BaNpO3 in Pm-3m
functional: r2SCAN+U
magnetic moment: 0.00 μB/atom

Sr₂Bi₂CuO₆ (Bi2201) in Cccm, #66
functional: r2SCAN+rVV10
magnetic moment: 0.00 μB/atom